Computed values

Compound; Space group; Functional; Density of states at the Fermi energy [per eV per atom]
perovskite MgNi₃C; -; r²SCAN; 0.96
Ag3 Sc4; No. 139; r²SCAN; 0.58
Mg2 N6 Sc1 Ta3; No. 12; r²SCAN; 0.30
Ag1 Mg6 Pt1; No. 166; r²SCAN; 0.28
Ce1 Cu2 La3 O8; No. 99; r2SCAN+U; 0.26
Bi2 Ca6 Pd1; No. 189; r2SCAN+rVV10; 0.45
Au8 In1 Si2; No. 12; r²SCAN; 0.28
La2Rh4GaGe3; P-4m2; r²SCAN; 0.67
C1 La2 Ru2 Zn2; No. 12; r²SCAN; 0.59
Sb1 Sc2 Y1; No. 63; r2SCAN+rVV10; 0.85
Al1 S8 Ta4; No. 194; r²SCAN; 0.25
In3 Pd1 Sn1; No. 12; r²SCAN; 0.40
Ir1 Rh1 Sr2; No. 8; r2SCAN+rVV10; 0.78
Al3 La2 Pt5; No. 72; r²SCAN; 0.55
BaMg2Zn; Cmcm; r²SCAN; 0.61
Al1 Pd5 Sb1; No. 123; r²SCAN; 0.15
Al3 Fe2 Zn1; No. 123; r²SCAN; 0.38
TiTaPd2; P4/mmm; r²SCAN; 0.74
Ni1 Zn4; No. 87; r²SCAN; 0.23
La2PdGa2; C2/m; r²SCAN; 0.64
Ru2 Si1 Y2; No. 15; r²SCAN; 0.43
Sc4Zr; I4/m; r²SCAN; 1.23
Fe17 H3 Th2; No. 166; r²SCAN; 0.52
Cu6 Pd12 Se1; No. 148; r²SCAN; 0.83